formula & system & functional & remark & mean static permittivity (at fixed strain) & lowest principal static permittivity (at fixed strain) & middle principal static permittivity (at fixed strain) & highest principal static permittivity (at fixed strain) \\
\hline
Ca/Nb co-doped tetragonal ZrO$_{2}$ (P42/nmc) with 3.12% Ca and 6.25% Nb on the cation sites & stress-free, one quasi-random Zr29Nb2CaO64 cell & r2SCAN & the same calculation in r2SCAN+rVV10 missed its lab check & 52.7 & 19.6 & 65.6 & 72.9 \\